DFT (PBEsol) predicts that the band of the Si-O stretch of O bonded to Mo and Si (mixed with the Mo-O stretch of O bonded to Mo and Si; rock of CH3 bonded to C; one mode per cell) at the reacting site after the step O-MoCl4* + AlEt3 → O-MoEtCl3* + AlEt2Cl (earlier: MoCl5 binds at O-H and loses Cl as HCl) on α-cristobalite SiO2(101) with 4.9 single silanols per nm² (1.6 nm² cell) (remark: such values missed their lab check in r2SCAN+rVV10; another conformer than in r2SCAN+rVV10; the product may have lower forms) has a harm. freq. of 938 1/cm.